{"formula": "NaZr2Se3Br3", "sg": "P31m, No. 157", "xc": "r2SCAN+rVV10", "volume per atom [Å³ per atom]": 28.2}
{"formula": "HfTaAlC", "sg": "P-6m2, No. 187", "xc": "phonons alone in PBEsol, at 300 K", "electronic mean free path ℓ at T = 300 K [nm]": 8.8}
{"formula": "Ba2B3S6Br", "sg": "R-3c, No. 167", "xc": "DFT-HSE06", "volume per atom [Å³ per atom]": 28.9}
{"formula": "CsHgSbSe3", "sg": "Cmc2_1, No. 36", "xc": "DFT-HSE06", "computed band gap [eV]": 1.61, "experiment": "CsHgSbSe3 (orthorhombic): band gap = 1.65 eV"}
{"formula": "TlLaBrCl3", "sg": "Pmc2_1, No. 26", "xc": "r2SCAN+rVV10", "magnetic moment [μB per atom]": 0.00}
{"formula": "AgICl4", "sg": "Ibam, No. 72", "xc": "r2SCAN+D4", "volume per atom [Å³ per atom]": 27.3}
{"formula": "CaThNb2O8", "sg": "C2", "xc": "DFT-r2SCAN", "volume per atom [Å³ per atom]": 13.0}
{"formula": "Mg2IrH3", "sg": "Cmc21", "xc": "DFT-HSE06", "computed band gap [eV]": 0.11}
{"formula": "Ga2Al4O9", "sg": "P-3c1, No. 165", "case": "temperature: 300, bands: hse06, carriers: holes, doping: 19", "xc": "AMSET (r2SCAN's bands fitted to HSE06's, with spin-orbit coupling)", "relative contribution of polar optical phonons to hole scattering in the pure crystal at 300 K [%]": 92, "AMSET-predicted Seebeck coefficient α at nh = 10¹⁹ cm⁻³ and T = 300 K [μV K⁻¹]": 501}
{"formula": "CsSbSCl2", "sg": "Cm", "xc": "r2SCAN+rVV10", "crystallographic density Dx [g/cm3]": 3.63, "E_compound − E_competing phases [meV/atom]": 102, "cohesive energy [eV per atom]": 3.13}
{"formula": "KAcNb2O6", "sg": "P4/mmm, No. 123", "xc": "DFT-r2SCAN", "electrical resistivity at 300 K [μΩ·cm]": 23.1}
{"formula": "Cs2TiGe3O9", "sg": "P6_3/m, No. 176", "case": "gap: G0W0", "xc": "the Bethe-Salpeter equation (on r2SCAN's bands)", "BSE binding energy of the lowest singlet exciton [eV]": 1.472, "energy offset ΔE of the lowest optically bright exciton from the lowest singlet state [meV]": 265, "splitting between the lowest singlet and the first non-dark singlet [meV]": 265, "first bright exciton's total oscillator strength [per nm³]": 0.15, "f_osc (first bright exciton, optimal polarization) [per nm³]": 0.4, "energy of the lowest singlet exciton relative to the lowest triplet [meV]": 178.6}